LAK run on HfTiB4 (P6/mmm), Ag substituting for Ti, 1 in 4 finished: density of states within about 0.4 eV of the Fermi level = 0.149 states/eV per atom
PW91 run on Ti3Fe5 (Im-3m), Co substituting for Ti, 16.7% Co finished: density of states within about 0.4 eV of the Fermi level = 0.717 states/eV per atom, spin polarisation near the Fermi level = -7.94 %, net spin moment of the cell = 14.57 μB, largest spin moment on one atom = 2.357 μB
DFT (r2SCAN) run on Li15Si4 (I-43d, No. 220), neutral Si interstitial, 38 atoms/cell finished: density of states within about 0.4 eV of the Fermi level = 0.128 states/eV per atom
DFT-PBE run on HfZr2CrN4 (R3m), Mo substituting for Cr, 1 in 4 finished: density of states within about 0.4 eV of the Fermi level = 0.321 states/eV per atom, spin polarisation near the Fermi level = -6.64 %, net spin moment of the cell = 7.426 μB, largest spin moment on one atom = 2.292 μB
GFN1-xTB (tight binding) run on W2MoReS8 (Pmm2, No. 25), neutral Mo interstitial, 24 atoms/cell finished: density of states within about 0.4 eV of the Fermi level = 0.368 states/eV per atom
DFT-PBEsol run on PdNiTe2Se2 (P2/m, No. 10) finished: density of states within about 0.4 eV of the Fermi level = 0.496 states/eV per atom
DFT-PBE run on CuGaTe2 (R3m) finished: density of states within about 0.4 eV of the Fermi level = 0.203 states/eV per atom
rev-vdW-DF2 run on CrAsBr (P3m1), S substituting for Br, 1 in 9 finished: density of states within about 0.4 eV of the Fermi level = 0.562 states/eV per atom, spin polarisation near the Fermi level = 55.33 %, net spin moment of the cell = 17.35 μB, largest spin moment on one atom = 2.565 μB